Calculated properties

the gas-phase reaction Rh(hfac)(CO)2 + H2 → RhH(CO)2 + Hhfac, hfac: hexafluoroacetylacetonato by transition-state theory on ωB97M-V//PBE0-D3(BJ) (remark: not checked against measurements; the saddle lies below the separated products; oxidative addition wasn't searched) => base-10 logarithm of the per-molecule reaction rate in s⁻¹ at 200 °C and p(co-reactant) = 100 Pa -7.1, base-10 logarithm of the per-molecule reaction rate in s⁻¹ at 300 °C and p(co-reactant) = 100 Pa -5.0, base-10 logarithm of the per-molecule reaction rate in s⁻¹ at 400 °C and p(co-reactant) = 100 Pa -3.6
gas-phase reaction AlHMe2 + NH3 → AlHMe(NH2) + CH4 by transition-state theory on r2SCAN-D4//PBE0-D3(BJ) (remark: not checked against measurements; the barrier from the reactants' complex may be much higher) => base-10 logarithm of the per-molecule reaction rate in s⁻¹ at 200 °C and p(co-reactant) = 100 Pa 2.6, base-10 logarithm of the per-molecule reaction rate in s⁻¹ at 300 °C and p(co-reactant) = 100 Pa 2.6, base-10 logarithm of the per-molecule reaction rate in s⁻¹ at 400 °C and p(co-reactant) = 100 Pa 2.7
gas-phase reaction CoCp2 + H2O → CoCp(OH) + CpH by transition-state theory on ωB97M-V//PBE0-D3(BJ) (remark: not checked against measurements; unsure, as CCSD(T) disagrees; a ground state's spin is unsure; the products need a change of spin; the barrier from the reactants' complex may be much higher) => base-10 logarithm of the per-molecule reaction rate in s⁻¹ at 200 °C and p(co-reactant) = 100 Pa -10.3, base-10 logarithm of the per-molecule reaction rate in s⁻¹ at 300 °C and p(co-reactant) = 100 Pa -8.0, base-10 logarithm of the per-molecule reaction rate in s⁻¹ at 400 °C and p(co-reactant) = 100 Pa -6.3
the gas-phase reaction ZnH2 + HF → ZnHF + H2 by transition-state theory on PBE0-D3(BJ) (remark: not checked against measurements; the barrier from the reactants' complex may be much higher) => base-10 logarithm of the per-molecule reaction rate in s⁻¹ at 200 °C and p(co-reactant) = 100 Pa 1.4, base-10 logarithm of the per-molecule reaction rate in s⁻¹ at 300 °C and p(co-reactant) = 100 Pa 1.9, base-10 logarithm of the per-molecule reaction rate in s⁻¹ at 400 °C and p(co-reactant) = 100 Pa 2.3
gas-phase reaction ZnF2 + H2O → ZnF(OH) + HF by transition-state theory on r2SCAN-D4//PBE0-D3(BJ) (remark: not checked against measurements; the saddle lies below the separated products; the reactants first form a complex; the barrier from the reactants' complex may be much higher) => base-10 logarithm of the per-molecule reaction rate in s⁻¹ at 200 °C and p(co-reactant) = 100 Pa 4.8, base-10 logarithm of the per-molecule reaction rate in s⁻¹ at 300 °C and p(co-reactant) = 100 Pa 5.2, base-10 logarithm of the per-molecule reaction rate in s⁻¹ at 400 °C and p(co-reactant) = 100 Pa 5.4
gas-phase reaction IrH(PF3)4 + NH3 → Ir(NH2)(PF3)4 + H2 by transition-state theory on ωB97M(2)//PBE0-D3(BJ) (remark: not checked against measurements; a lower saddle may have been missed; the barrier from the reactants' complex may be much higher) => base-10 logarithm of the per-molecule reaction rate in s⁻¹ at 200 °C and p(co-reactant) = 100 Pa -32.2, base-10 logarithm of the per-molecule reaction rate in s⁻¹ at 300 °C and p(co-reactant) = 100 Pa -25.8, base-10 logarithm of the per-molecule reaction rate in s⁻¹ at 400 °C and p(co-reactant) = 100 Pa -21.3
gas-phase reaction Ta(NtBu)(NEtMe)3 + H2O → Ta(NtBu)(NEtMe)2(OH) + HNEtMe by transition-state theory on ωB97M(2)//PBE0-D3(BJ) (remark: not checked against measurements; the reactants first form a complex; the barrier from the reactants' complex may be much higher) => base-10 logarithm of the per-molecule reaction rate in s⁻¹ at 200 °C and p(co-reactant) = 100 Pa 2.3, base-10 logarithm of the per-molecule reaction rate in s⁻¹ at 300 °C and p(co-reactant) = 100 Pa 2.2, base-10 logarithm of the per-molecule reaction rate in s⁻¹ at 400 °C and p(co-reactant) = 100 Pa 2.1
gas-phase reaction Co(MeCp)2 + HF → Co(MeCp)F + MeCpH by transition-state theory on r2SCAN-D4//PBE0-D3(BJ) (remark: not checked against measurements; the saddle lies below the separated products; a ground state's spin is unsure; the products need a change of spin; the barrier from the reactants' complex may be much higher) => base-10 logarithm of the per-molecule reaction rate in s⁻¹ at 200 °C and p(co-reactant) = 100 Pa -4.4, base-10 logarithm of the per-molecule reaction rate in s⁻¹ at 300 °C and p(co-reactant) = 100 Pa -3.1, base-10 logarithm of the per-molecule reaction rate in s⁻¹ at 400 °C and p(co-reactant) = 100 Pa -2.2
gas-phase reaction TiCp2Cl2 + H2O → TiCpCl2(OH) + CpH by transition-state theory on ωB97M-V//PBE0-D3(BJ) (remark: not checked against measurements; the barrier from the reactants' complex may be much higher) => base-10 logarithm of the per-molecule reaction rate in s⁻¹ at 200 °C and p(co-reactant) = 100 Pa -8.5, base-10 logarithm of the per-molecule reaction rate in s⁻¹ at 300 °C and p(co-reactant) = 100 Pa -6.5, base-10 logarithm of the per-molecule reaction rate in s⁻¹ at 400 °C and p(co-reactant) = 100 Pa -5.1
the gas-phase reaction WF6 + SiH4 → WHF5 + SiH3F by transition-state theory on r2SCAN-D4//PBE0-D3(BJ) (remark: not checked against measurements) => base-10 logarithm of the per-molecule reaction rate in s⁻¹ at 200 °C and p(co-reactant) = 100 Pa -8.3, base-10 logarithm of the per-molecule reaction rate in s⁻¹ at 300 °C and p(co-reactant) = 100 Pa -6.3, base-10 logarithm of the per-molecule reaction rate in s⁻¹ at 400 °C and p(co-reactant) = 100 Pa -4.9
the gas-phase reaction WO2Cl2 + NH3 → WO2Cl(NH2) + HCl by transition-state theory on ωB97M(2)//PBE0-D3(BJ) (remark: not checked against measurements; the barrier from the reactants' complex may be much higher) => base-10 logarithm of the per-molecule reaction rate in s⁻¹ at 200 °C and p(co-reactant) = 100 Pa -4.4, base-10 logarithm of the per-molecule reaction rate in s⁻¹ at 300 °C and p(co-reactant) = 100 Pa -3.1, base-10 logarithm of the per-molecule reaction rate in s⁻¹ at 400 °C and p(co-reactant) = 100 Pa -2.2
gas-phase reaction Zr(MeCp)2Me(OMe) + HF → Zr(MeCp)2MeF + MeOH by transition-state theory on CCSD(T)//PBE0-D3(BJ) (remark: not checked against measurements; the reactants first form a complex; the barrier from the reactants' complex may be much higher) => base-10 logarithm of the per-molecule reaction rate in s⁻¹ at 200 °C and p(co-reactant) = 100 Pa 4.8, base-10 logarithm of the per-molecule reaction rate in s⁻¹ at 300 °C and p(co-reactant) = 100 Pa 4.3, base-10 logarithm of the per-molecule reaction rate in s⁻¹ at 400 °C and p(co-reactant) = 100 Pa 3.9
gas-phase reaction Zr(OiPr)4 + H2S → Zr(OiPr)3(SH) + iPrOH by transition-state theory on ωB97M-V//PBE0-D3(BJ) (remark: not checked against measurements; the saddle lies below the separated products; the barrier from the reactants' complex may be much higher) => base-10 logarithm of the per-molecule reaction rate in s⁻¹ at 200 °C and p(co-reactant) = 100 Pa -0.7, base-10 logarithm of the per-molecule reaction rate in s⁻¹ at 300 °C and p(co-reactant) = 100 Pa -0.5, base-10 logarithm of the per-molecule reaction rate in s⁻¹ at 400 °C and p(co-reactant) = 100 Pa -0.3
gas-phase reaction HfF4 + H2S → HfF3(SH) + HF by transition-state theory on ωB97M-V//PBE0-D3(BJ) (remark: not checked against measurements; the saddle lies below the separated products; the barrier from the reactants' complex may be much higher) => base-10 logarithm of the per-molecule reaction rate in s⁻¹ at 200 °C and p(co-reactant) = 100 Pa -2.7, base-10 logarithm of the per-molecule reaction rate in s⁻¹ at 300 °C and p(co-reactant) = 100 Pa -1.7, base-10 logarithm of the per-molecule reaction rate in s⁻¹ at 400 °C and p(co-reactant) = 100 Pa -0.9
gas-phase reaction MoCpEt(CO)3 + SiH4 → MoCpH(CO)3 + SiH3Et by transition-state theory on ωB97M(2)//PBE0-D3(BJ) (remark: not checked against measurements; oxidative addition wasn't searched) => base-10 logarithm of the per-molecule reaction rate in s⁻¹ at 200 °C and p(co-reactant) = 100 Pa -28.3, base-10 logarithm of the per-molecule reaction rate in s⁻¹ at 300 °C and p(co-reactant) = 100 Pa -22.9, base-10 logarithm of the per-molecule reaction rate in s⁻¹ at 400 °C and p(co-reactant) = 100 Pa -19.1
gas-phase reaction In(OMe)3 + NH3 → In(NH2)(OMe)2 + MeOH by transition-state theory on ωB97M(2)//PBE0-D3(BJ) (remark: not checked against measurements; the saddle lies below the separated products; the reactants first form a complex; the barrier from the reactants' complex may be much higher) => base-10 logarithm of the per-molecule reaction rate in s⁻¹ at 200 °C and p(co-reactant) = 100 Pa 6.7, base-10 logarithm of the per-molecule reaction rate in s⁻¹ at 300 °C and p(co-reactant) = 100 Pa 6.0, base-10 logarithm of the per-molecule reaction rate in s⁻¹ at 400 °C and p(co-reactant) = 100 Pa 5.5